Calculated properties

r2SCAN+rVV10 on rev-vdW-DF2 geometries gives an ordered monolayer of the phosphonic acid C8H19O3P (R-PO(OH)2 → RPO3H* + H*, R = octyl, H* on a surface anion) on uncovered (110) surface of SnO2 with the rutile structure (molecular coverage 2.33 nm⁻², 1 per periodic cell) (remark: not checked against measurements; sensitive to the slab's thickness; protons moved, so the layer isn't quite the equation's product) a reaction energy per molecule (from the uncoated surface and the gas, negative if favourable) of -4.80 eV.
r2SCAN+rVV10 gives the band of the O-H stretch of hydrogen-bonded OH bonded to Si (the 3rd highest in wavenumber of 3 such; one mode per cell) at the reacting site after the step O-H* + SiMe3(NEt2) → O-SiMe2(NEt2)* + CH4 on amorphous SiO2 slab bearing 4.1 OH per square nanometer of surface (A_cell = 1.5 nm²) (remark: such values missed their lab check in r2SCAN+rVV10; one small patch, and a learned potential made the glass; the product may have lower forms) a harmonic wavenumber of 2834 cm-1 and a harmonic wavenumber with D in place of H of 2084 cm-1.
r2SCAN on r2SCAN+rVV10 geometries gives the adsorbed product of the step O-H* + ZnEt2 → O-ZnEt* + C2H6 on β-Si3N4(0001) with 6.0 OH and 6.0 NH per nm² (coverage 0.67 per nm²) (remark: the surface is metastable, as it has a lower form; the product may have lower forms) a shift of the vacuum level by the adsorbate (relative to the adsorbate-free surface) of -0.34 eV.
PBEsol predicts that wz-ZnO with Ce and compensating vacancies on 4.17% and 4.17% of the cation lattice sites, respectively (zero pressure, one Zn44Ce2O48 SQS) (remark: not checked against measurements) has an electromechanical coupling kt² of 4.9 %.
r²SCAN gives an O atom (bonded to 3 Ga; 3.27 Å from the defect) at interstitial H (charge +1; as a hydroxyl; nearest metals Ga at 2.5 Å, In at 2.6 Å, Ga at 2.6 Å, Ga at 2.7 Å and In at 2.8 Å) in amorphous oxide of In and Ga in the atomic ratio 1:5 (remark: not checked against measurements; a learned potential made the glass; without the cell's charged background, about 0.2 eV higher per unit of positive charge; with the core hole its sign may differ) an initial-state O 1s binding-energy shift (relative to its element's mean in the defect-free film) of 0.32 eV and an initial-state O 1s binding-energy shift (relative to the same atom without the defect) of 0.37 eV.
harmonic transition-state theory on optB88-vdW//rev-vdW-DF2 predicts that the reaction Mo((CH3)3CN)2(N(CH3)2)2* → Mo(CH3C(CH2)(CH3)N)((CH3)3CN)(N(CH3)2)2* + H* on Si-terminated tetragonal MoSi2(112) precovered with 4.8 CH3 per nm² (lateral cell area: 1.65 nm²) (remark: the same calculation in rev-vdW-DF2 missed its lab check on clean surfaces' barriers; the surface itself rearranges; the layer rearranges into a higher form than its reference, and a lower one may exist; may be too fast, as any rise to the separated fragments isn't counted) has a log10 of the forward rate constant in s⁻¹ (200 °C) of -20.6, a log10 of the forward rate constant in s⁻¹ (300 °C) of -15.8, a log10 of the forward rate constant in s⁻¹ (400 °C) of -12.4 and a log10 of the reaction probability per collision from the gas (300 °C, if the layer doesn't block it) of -27.5.
optB88-vdW on rev-vdW-DF2 geometries gives an ordered monolayer of the amine C4H11N (R-NH2 → RNH2*, R = butyl) on bare Rh(111) surface (molecular coverage 5.36 nm⁻², 1 per periodic cell) (remark: not checked against measurements) a reaction energy per molecule (from the uncoated surface and the gas, negative if favourable) of -1.34 eV.
RPBE//rev-vdW-DF2 gives SiH3SiH2(ads) on TaSi2(10-12) (Si-term., 7.9 CH3/nm² preadsorbed) (lateral cell area: 1.53 nm²) (remark: the same calculation in rev-vdW-DF2 missed its lab check on clean surfaces; the surface itself rearranges; the layer rearranges into a higher form than its reference, and a lower one may exist; an adsorbed state may be short-lived; the layer has a lower arrangement that the search missed; the clean surface was searched harder than the layer) a change in adsorption energy from the clean surface (positive if weaker) of 1.14 eV.
r2SCAN+rVV10 predicts that layered hexagonal AlN (layers constrained to be planar) with 8.33% of the cations replaced by Y atoms that fill adjacent basal planes one after another (Al44Y4N48 supercell, cell shape and volume relaxed to zero stress) (remark: not checked against measurements) has a lattice constant a of 3.359 Å and a lattice constant c of 4.227 Å.
ωB97M-V/SMD//B3LYP-D4 gives the second transition state for NH3-assisted hydrolysis of the Si–Ge bond in the SiGe cluster model Si(GeH3)3-GeH3 in aqueous solution (3 further explicit waters, etchant at 1 mol/L, associative path; at this point: Si-Ge breaks) a Si-Ge Wiberg bond order (bond to the leaving group) of 0.50, an intrinsic atomic orbital charge on the central Si of 0.54 e and an intrinsic atomic orbital charge on the leaving Ge of -0.15 e.
transition-state theory on RPBE with r2SCAN+rVV10's prefactor gives one cobalt adatom on a 1×1 commensurate copper overlayer two atomic layers thick on Ir(111) (remark: not checked against measurements; the added element's arrangement is assumed; the prefactor is assumed, and may be tenfold off) a rate per path of exchange with a surface atom (25 °C) of 140000 s⁻¹, a rate per path of exchange with a surface atom (100 °C) of 4.5e+06 s⁻¹, a rate per path of exchange with a surface atom (250 °C) of 2.4e+08 s⁻¹ and a rate per path of exchange with a surface atom (400 °C) of 2.1e+09 s⁻¹.
G0W0@ωB97X-D3(BJ)//ωB97X-D3(BJ) gives gaseous BMeF2 (name: difluoro(methyl)borane) a binding energy of occupied level 7 (counted from the highest, with levels of like energy grouped) of 18.7 eV and a binding energy of occupied level 8 (counted from the highest, with levels of like energy grouped) of 20.0 eV.